Calculated properties

At the PBE0-D3(BJ) on r²SCAN+rVV10 geometries level, one Ar atom in amorphous SiO2 of ordinary density, built by bond switching (remark: not checked against measurements; the glass is a bond-switching model) shows an E(host + gas) − E(host) − E(free gas) at the most stable site (median of 5 cells) of -0.23 eV. According to r²SCAN+rVV10 with PBEsol's Born charges and ε∞, rocksalt MgO with 4 Mg replaced by Be in a supercell of 16 formula units (lowest arrangement found, stress-free, space group Pmn21, pseudocubic axes a ≤ b ≤ c, single domain at 0 K and fixed strain) (remark: not checked against measurements; r2SCAN+rVV10 misses the rise in permittivity seen in real (Be,Mg)O films) has a secant permittivity along c between ±1 MV/cm of 8.63, a P_ind along c (E = 1 MV/cm) of 0.68 μC/cm2 and a stored energy density ∫E dP from 0 to 1 MV/cm along c of 0.34 J/cm³. At the PBE0-D3(BJ)//ωB97X-D3(BJ) level, ion-pair production in the gas phase (e + ReOF2 → ReF2⁺ + O⁻ + e) (remark: not checked against measurements) shows a thermochemical reaction threshold ΔE(0 K) of 14.31 eV. At the PBE0-D3(BJ)//ωB97X-D3(BJ) level, gaseous TaF2 (name: tantalum difluoride) (remark: not checked against measurements; a ground state's spin is unsure) shows an ionization energy without geometry relaxation of 8.60 eV, an IE_ad of 8.10 eV, an electron affinity at the fixed neutral geometry of 1.22 eV, an AEA of 1.21 eV and an anion vertical electron detachment energy (VEDE) of 1.28 eV. According to BEEF-vdW on rev-vdW-DF2 geometries, an ordered monolayer of the phosphonic acid C12H11O3P (R-PO(OH)2 → RPO3H* + H*, R = biphenyl-4-yl, H* on a surface anion) on bare monoclinic HfO2(-111) (4.58 molecules per nm², 2 per cell) (remark: this kind of calculation missed its lab check; such changes were mostly too negative; a proton has passed between the heads, so the equation gives their average form) has a work function shift relative to the uncoated surface, from the vacuum potential step in the absence of band bending of -1.50 eV. At the RPBE level, an O vacancy near the interface of SiO2 on polar 4H-SiC surfaces (0.9 Å into the amorphous SiO2 from interface 1, the Si face, (0001), of 4H-SiC against SiO2, total charge 0, reaction: Si-Si + H2O → Si-OH + H-Si) (remark: one path at one site in one model; the bonds that change differ from those named; an end point may not be fully relaxed; not checked against measurements) shows an initial-state energy relative to the isolated neutral site and gas-phase H2O of 0.29 eV and an energy of the reaction-path end point relative to the neutral site and H2O at infinite separation of 0.48 eV. According to DFT-r2SCAN, interstitial H in amorphous InGaZnO4 of low density (5.53 g/cm³) (charge -1, with H bonded to Zn at 1.65 Å, In at 1.85 Å, and 2.74 Å from the nearest O) (remark: a learned potential made the glass; this method's wavenumbers just missed their lab check) has a largest harmonic wavenumber of the hydrogen vibrations of 1721 cm-1 and a Bader net charge on hydrogen of -0.43 e. According to DFT-r2SCAN, the Be_Ta defect in B-ditantalum pentoxide (remark: this charge state isn't settled) has a nearest-neighbour Be–O distance, charge state +3 of 1.57 Å, an off-center distance of the Be dopant, charge state +3 of 1.64 Å, a nearest-neighbour Be–O distance, charge state +2 of 1.63 Å, an off-center distance of the Be dopant, charge state +2 of 1.63 Å, a nearest-neighbour Be–O distance, charge state +1 of 1.56 Å and an off-center distance of the Be dopant, charge state +1 of 0.92 Å. At the r²SCAN + spin-orbit coupling + Boltzmann transport with a constant relaxation time level, W3Ni2N (P4132) (r2SCAN structure) (remark: the same calculation in r2SCAN missed its lab check on Hall coefficients for a constant mean free path) shows an ordinary low-field Hall coefficient RH at 295 K (negative for electrons) of 2.45 ×10⁻¹⁰ m³/C. According to HSE06 ΔSCF, an O atom (bonded to 2 Si at 1.62 to 1.66 Å with an angle of 142°; 3.3 Å from the defect's centre; 0.9 Å into the amorphous SiO2 from the interface) at a Si dangling bond (backed by three Si, a centre of the Pb family) (charge 0; spin moment 1 μB; 0.8 Å into the Si from the interface) in a stack of (110)Si/SiO2 structure (remark: atoms' shifts narrowly missed their lab check; one small model of the interface; the mean of any spin-split line) has an O 1s binding energy shift with respect to the same atom without the defect of 0.01 eV. According to RPBE, the Σ79 (10 7 3)[-111] symmetric tilt grain boundary in bcc W (remark: not checked against measurements) has a work of separation of 4.18 J m-2. According to rev-vdW-DF2//r²SCAN+rVV10, N2O adsorbed on Ge(100)-(2×1), with one Cl on each dimer atom (coverage 0.78 per nm², intact) (remark: not checked against measurements) has an E_ads (negative for stable adsorption) of -0.16 eV. At the ωB97M-V//ωB97X-D3(BJ) level, the reaction BH2Br⁺(g) → BHBr⁺(g) + H(g) (remark: not checked against measurements) shows a ΔE_diss(0 K) of 1.14 eV. At the DFT-HSE06 level, Ge on N's site in wurtzite GaN (P63mc) (charge 0, spin 1/2, about C1 symmetry, nucleus: Ge with 4 Ga at 2.24 to 2.33 Å, part of the defect and with the most spin) shows a CQ(⁷³Ge) of -124 MHz, a η_EFG of 0.02, a Voronoi spin population of the atom of 0.399 electrons, a s-projected spin magnetization within the atom's PAW sphere of 0.004 electrons, a site-projected net spin of p character (PAW sphere) of 0.268 electrons and an integrated d spin density inside the atomic PAW sphere of 0.002 electrons. At the DFT-r2SCAN level, vacant O site near the boundary between non-crystalline Al2O3 and non-crystalline InGa3Zn2O8 (0.3 Å into the amorphous InGa3Zn2O8 from interface 1, total charge +1, reaction: H in the O vacancy → the vacancy + H on a nearby anion) (remark: one path at one site in one model; only H's modes are counted; not checked against measurements) shows a ZPE correction to Ea,fwd with ordinary hydrogen (protium) of -0.077 eV, a zero-point energy of the transition state minus that of the reactant state, with deuterium of -0.054 eV, a change in reverse barrier height due to zero-point energy, H case of -0.181 eV, a ΔZPE of the reverse barrier with deuterium of -0.128 eV, a zero-point vibrational energy (ZPVE) correction to the energy of reaction, with H of 0.105 eV and a reaction ZPE change, products minus reactants, with D of 0.074 eV. At the ωB97X-D3(BJ) level, gaseous NSi2H6 (name: disilylaminyl radical) shows a zero point energy (ZPE) of 1.467 eV. According to HSE06-D3(BJ)//r²SCAN+rVV10, the reaction MoCl5 → MoCl4* + Cl* at a full inhibitor layer of (dimethylamino)trimethylsilane (bound by SiMe3(NMe2) + H* → SiC3H9* + C2H7N; 3.4 per nm²), less one molecule per cell, on amorphous TiO2 film surface with an areal OH density of 4.1/nm² (supercell area of 1.46 nm²) (remark: not checked against measurements; from a constrained structure, not a true saddle; one patch of a glass that a learned potential made) has a transition-state level, with the zero of energy at the separated reactants of -0.83 eV, an energy barrier with respect to the adsorbed state of 0.23 eV and a ΔE‡ shift of the TS level by the inhibitor (inhibited − uninhibited, best site on each) of 0.74 eV. At the rev-vdW-DF2 level, SiCl2I(ads) → SiCl2(ads) + I(ads) on Si-terminated C54-phase TiSi2(111) shows a Si-I bond length in the transition state (breaking bond) of 3.23 Å, a modulus of the imaginary harmonic frequency of the transition structure on a rigid slab of 32 cm-1, a total net Bader charge of the adsorbed species in the TS geometry of -0.58 e and a ZPE(TS) − ZPE(reactant state) of -0.01 eV. At the ωB97X-D3(BJ) level, gaseous IrMe3⁻ (doublet, anion of: trimethyliridium) shows a net atomic charge of iridium in the Hirshfeld scheme of -0.06 e, a least positive partial charge on a single methyl ligand from Hirshfeld population analysis of -0.36 e, a q_max (Hirshfeld, single CH3 ligand) of -0.23 e, an integrated spin density on the Ir atom (Hirshfeld partitioning) of 0.82, a lowest Hirshfeld spin population among the CH3 ligands of 0.01 and a highest Hirshfeld spin population on one methyl ligand of 0.08. At the r²SCAN-D4//ωB97X-D3(BJ) level, the Ta((CH3)3CN)(N(CH3)2)3 + CH3OH → Ta((CH3)3CNH)(N(CH3)2)3(CH3O) addition channel in the gas phase (remark: not checked against measurements) shows a ΔH‡(298 K) relative to separated reactants on the singlet surface of -11.8 kJ/mol. According to transition-state theory on r²SCAN+rVV10, the reaction MoOF4 → MoF4* + O* on clean molybdenum (110) surface (10 Pa gas pressure, 1.12 nm² cell) (remark: this method missed its lab check on sticking probabilities; a higher saddle may lie on the way; a lower path may exist; a structure isn't fully relaxed; with estimated vibrations) has a log10 of the net rate per site in s⁻¹ at 150 °C, ignoring competing reactions of 4.3, a log10 of the net rate per site in s⁻¹ at 250 °C, ignoring competing reactions of 4.2, a log10 of the net rate per site in s⁻¹ at 350 °C, ignoring competing reactions of 4.2 and a log10 of the net rate per site in s⁻¹ at 450 °C, ignoring competing reactions of 4.2. According to ωB97M-V without VV10//ωB97X-D3(BJ), gaseous C2H (name: ethynyl radical) (remark: not checked against measurements) has a static isotropic electronic polarizability α_iso of 3.66 Å³. According to ωB97M-V/SMD//B3LYP-D4, the first TS in the In-P bond-breaking reaction of HF2⁻(aq) with the InP model cluster In(OH)2(H2O)-PH2 (3 further explicit waters, etchant at 1 mol/L, a path on which the metal first binds the new group; at this point: In-F forms) has a bond order (Wiberg) of the In–P linkage to the departing fragment of 0.94, a partial charge on the central In from IAO population analysis of 1.36 e, a partial charge on the leaving phosphorus from intrinsic atomic orbital analysis of -0.24 e and a forming-bond In–F Wiberg index of 0.13. According to LAK + Boltzmann transport, Al5W(0001) (P6322 phase) with a clean, flat Al-terminated surface (minimal surface repeat unit) (remark: the same calculation in r2SCAN missed its lab check on pure metals) has a degree of diffuse electron scattering, 1 - p (0 when purely specular) of 0.008, a Δρ·d per surface, thick-film limit of 0.34 μΩ cm nm, a non-specularity 1 − p of electron scattering, unrelaxed geometry (0 if specular) of 0.015 and a (ρ_film − ρ0)·t/2 for a thick film with two identical, totally diffuse surfaces of 41.60 μΩ cm nm.